Formula	Case	Functional	Remark	Rice-Wang strengthening energy per solute atom (negative if embrittling) with the solute on the graphene fracture surface [eV]
Sb replacing Si at the CoSi2(111)/graphene-bilayer coincidence interface (Si-terminated CoSi2)	one solute atom per 1.10 nm², matched at 3:7 surface cells, rotated by 10.9°, graphene strained by 0.1% and 0.1%	RPBE+D4	the same calculation in r2SCAN missed its lab check; an idealized interface, with no sites tried inside the graphene	5.01